First-principles data

compound & symmetry & case & theory & surface energy [J/m²] \\
\hline
Gd-Fe-Ni compound Gd$_2$Fe$_3$Ni$_7$ & R3m, rhombohedral & (0001) face & r2SCAN & 1.72 \\